First-principles data

| compound | symmetry | system | experiment | functional | result |
|---|---|---|---|---|---|
| triclinic La2ZnNiS6 | P1, #1 | - | - | r²SCAN+rVV10 | atomic volume 20.5 Å3/atom |
| monoclinic LiFeAsO4 | Pc, #7 | - | - | r²SCAN+U | formation energy per atom -1.75 eV atom⁻¹ |
| hexagonal Zr2CrMn2Pd13 | P-62m, #189 | - | - | r2SCAN | calculated E_gap 0.00 eV |
| cubic Ca6NbO8 | Fm-3m, #225 | - | - | r2SCAN | atomic volume 14.3 Å3/atom |
| monoclinic Fe2TiO5 | C2/c, #15 | - | - | r²SCAN+U | G 89 GPa; modulus of elasticity in tension 233 GPa |
| YNbF6 | Cmmm | - | - | r2SCAN | mass density 3.31 g/cm^3; E_coh per atom 5.68 eV atom⁻¹ |
| monoclinic Hf3TaGaSi | C2, #5 | - | - | r2SCAN | G 108 GPa; modulus of elasticity in tension 263 GPa |
| orthorhombic Mn2Pd | Cmmm, #65 | - | - | r2SCAN | atomic volume 14.8 Å3/atom |
| (114) tetragonal BaPtI4 surface | I4/mcm, #140 | - | - | r2SCAN | surface energy γ 0.18 J/m^2 |
| orthorhombic B4C | Cmc21, #36 | - | B4C (R-3m): band gap 2.09 eV (optical measurements) | HSE06 | calculated direct band gap 4.28 eV |
| triclinic B46C13 | P1, #1 | - | - | derived from r²SCAN and from diffusion Monte Carlo on cohesion (with LDA's fixed nodes) | DMC atomization energy per unit volume 0.909 eV/Å³ |
| CuO | P4/mbm | - | - | r²SCAN+U | energy of the lowest non-altermagnetic order relative to the lowest altermagnetic order -2.7 meV per magnetic atom |
| monoclinic MnZrGeN3 | C2, #5 | - | - | r2SCAN | formation energy per atom -0.87 eV atom⁻¹ |
| orthorhombic Na2FeN2 | Ibam, #72 | - | - | PBEsol | atomic volume 12.5 Å3/atom |
| Bi3Os3O11 | Pn-3 | - | - | PBEsol | atomic volume 11.9 Å3/atom |
| Hf6Nb2Mn11 | P-6m2 | double counting: fixed, bands: r2scan, kelvin: 600 | - | r²SCAN+DMFT at 600 K with a fixed double counting, paramagnetic | DMFT bandgap E_g in the PM phase 0.0 eV; largest instantaneous local magnetic moment along one axis from DMFT 2.29 μ_B |